DD-PBE0 on HSE06 geometries run on monoclinic ZrO2 (P21/c), Ga on Zr's site next to Ta on Zr's site, charge +1, spin 1/2, about C1 symmetry, nucleus: Zr with 7 O at 2.04 to 2.30 Å, 2.3 Å from the atom with the most spin (remark: a lower, rearranged state exists) finished: ⁹¹Zr quadrupole coupling constant C_Q = -29.8 MHz, spin density integrated over the atom's Voronoi cell = -0.011 electrons